formula  symmetry  system  functional  remark  result  lab value
CaMgSb  I4/mmm  -  DFT (PBEsol)  without LO-TO splitting  maximum zone-center phonon frequency (no LO-TO splitting) 245 cm⁻¹  -
Zn4Be2TeSe5  Cm  -  DFT (PBEsol)  -  compression modulus 65 GPa  -
(100)-oriented Nb3B4 surface  Immm  7.8 Å film  DFT-LDA  -  work function φ 4.30 eV  Nb3B4 (Immm): work function 3.89 eV (298 K)
(001)-oriented Ni6PdCo2 surface  C2/m  14.2 Å film  DFT (r2SCAN)  -  work function φ 4.43 eV  -
WVN2  P3m1  neutral W vacancy (site 3 of 3), 48-atom cell, from the pure elements  DFT (PBEsol)  -  formation energy -0.75 eV  -
(001)-oriented arsenopyrite-type FeAsSe surface  -  10.8 Å film  hybrid DFT (HSE06)  -  ionization energy 5.63 eV  -
TaW2Mo  F-43m  -  DFT (r2SCAN)  -  lattice parameter a 6.380 Å; crystal density 16.48 g/cm3; mean NN distance 2.763 Å; smallest interatomic separation 2.763 Å  -
CdZn2S3  Imm2  neutral Zn vacancy, 30-atom cell  r2SCAN+D3(BJ)-ATM  doubtful: the moment doesn't fit the electron count, so bands are partly filled on this k-mesh  total magnetization of the cell 1.149 μ_B; largest local spin magnetic moment μ_spin 0.204 μ_B  -
(100)-oriented RhPtLaGe2 surface  P4/nmm  4.3 Å film  BEEF-vdW  -  work function φ 4.04 eV  -
(10-10)-oriented LaLi3As2 surface  P-3m1  18.7 Å film  DFT (PBEsol)  -  ionization energy 3.93 eV  -
cubic indium germanate  -  Li at the Ge position, 1 in 8  hybrid DFT (HSE06)  -  calculated widest gap in the density of states around EF 1.141 eV; calculated ε(lowest unoccupied) − ε(highest occupied) 0.220 eV; total magnetization of the cell 3 μ_B; largest local spin magnetic moment μ_spin 0.486 μ_B  undoped In2Ge2O7 (C2/m): band gap 4.43 eV
Ge5Si  R32  P at the Si position, 1 in 8  DFT (r2SCAN)  -  calculated ε(lowest unoccupied) − ε(highest occupied) 0.000 eV  -
(110)-oriented CoFeSb4 surface  P2/m  11.2 Å film  HSEsol  -  magnetic moment per atom 0.33 Bohr magnetons per atom  -
RhTa3  Pm-3n  -  PBEsol+DMFT  -  maximum long-time d-shell magnetic moment in the paramagnetic phase 0.025 μ_B; max. d-shell μ_inst 1.296 μ_B; mass enhancement m*/m 1.024  -
Zr2Hf3S5Se5  Cm  two-dimensional crystal, 2 layers  rev-vdW-DF2  -  ionization energy 5.91 eV  -
MoVB2  Pmc21  -  SevenNet-0 (machine-learned potential)  -  V/N 9.8 Å3/atom  -
(10-10)-oriented PdCa2 surface  P-62m  6.8 Å film  r2SCAN+SOC  -  electron affinity (EA) 2.68 eV  -
Al4CuTi5  P4/mmm  -  DFT-LDA  -  mean density of states in a window of roughly ±0.4 eV centred on EF 0.902 states/eV per atom  -
Bi2In3AgAu4  P3m1  Mn at the Bi position (11-fold site), 1 in 6  DFT (PBEsol)  -  average distance from the dopant site to its 11 nearest neighbors 2.796 Å; relative change in volume per atom -3.120 %  -
MnScLi2Se4  P2/m  S at the Se position (next to 3 Li, 2 Mn and 1 Sc), 1 in 16  DFT (r2SCAN)  doubtful: it includes the strain energy of another functional's geometry  substitutional energy -0.26 eV  -
(110)-oriented Heusler InAu2Gd surface  -  7.3 Å film  hybrid DFT (HSE06)  -  mean density of states in a window of roughly ±0.2 eV centred on EF 0.432 states/eV per atom; spin polarization ratio near the Fermi energy -14.37 %; largest local spin magnetic moment μ_spin 7.162 μ_B  -
indium bismuthide (InBi)  P4/nmm  Te at the In position, 1 in 16  DFT (r2SCAN)  doubtful  substitutional energy 0.64 eV  -
WMoCa2O8  P2/c  -  DFT (PBEsol)  -  V/N 12.7 Å3/atom  -
Zr2HfB6  P-31m  neutral B vacancy, 27-atom cell, from the pure elements  hybrid DFT (HSE06)  doubtful: it includes the strain energy of another functional's geometry  formation energy 3.79 eV  -